Calculated properties

PBEsol gives Ag₂AsInS₄ (space group Fmm2) a volume per atom of 22.4 Å^3/atom. EAM (force field) predicts that intermetallic TaMo₇ (space group P4/mmm) has a volume per atom of 15.8 Å^3/atom. SCAN+rVV10 gives CsLiLaRuO6 (space group F-43m) a volume per atom of 15.4 Å^3/atom. r²SCAN+rVV10+SOC predicts that dicopper telluride (space group P4/nmm) has a volume per atom of 16.9 Å^3/atom. MEAM (force field) predicts that intermetallic FeCo₇ (space group Fm3̄m) ((001) biaxial strain, ε = -1%) has a volume per atom of 11.1 Å^3/atom. WC predicts that ordered Sr₀.₇₅Ca₀.₂₅O (space group Cmmm) has a volume per atom of 16.1 Å^3/atom. PET-OMAD-S (machine-learned potential) predicts that CsBaP (space group F-43m) has a volume per atom of 40.0 Å^3/atom. PET-OMat-S (machine-learned potential) gives CsRb₂MnO₄ (cesium rubidium manganese oxide) (space group I4̄2m) (under an applied pressure of 1 GPa) a volume per atom of 21.9 Å^3/atom.